| Crystal | System | Theory | Remark | O 1s binding energy (referenced to the vacuum level of the adsorbate-free surface, calibrated to one measured line) [eV] | ΔBE(O 1s) vs. the substrate peak [eV] | O 1s core-level shift excluding final-state screening, relative to the same line of the substrate [eV] | ΔBE_final(O 1s) vs. substrate peak [eV] |
|---|---|---|---|---|---|---|---|
| α-cristobalite SiO2(101) surface with 4.9 single silanol groups per nm² | surface O atom (bonded to H and Si, and to Hf of the adsorbate; level with the adsorbate-free surface's top heavy atom) beside the adsorbed product of the step O-HfCl3* + NH3 → O-HfCl2(NH2)* + HCl (earlier: HfCl4 binds at O-H and loses Cl as HCl), coverage 0.61 per nm² | r2SCAN ΔSCF on r2SCAN+rVV10 geometries | its lab check passed, but had no case like this; the product may have lower forms | 539.55 | 1.58 | 1.39 | 0.19 |